Computed values

crystal & case & functional & remark & ¹¹⁵In isotropic hyperfine constant [MHz] & ¹¹⁵In anisotropic HF coupling A$_{aniso}$ (A∥ = A$_{iso}$ + 2A_aniso) [MHz] \\
\hline
cubic diindium trioxide & Mo on the In site (Mo$_{\mathrm{In}}$), charge +2, spin 1/2, on the In site with 6 O at a mean 2.19 Å, about C2 symmetry, nucleus: In with 6 O at 2.11 to 2.29 Å, 3.39 Å from the atom with the most spin, mean of 2 alike & PBEsol on HSE06 geometries & the isotropic part lacks core polarization & 393 & 5.37 \\